formula & functional & average segregation energy per defect [eV] & GB energy [J m⁻²] & grain-boundary free volume [Å] \\
\hline
Cu Σ17(530) GB with S substituting for Cu at the small-volume site & PET-MAD (a learned potential, grain ang: 20, relaxed ang: 14) & -0.95 & 0.5 & 0.591 \\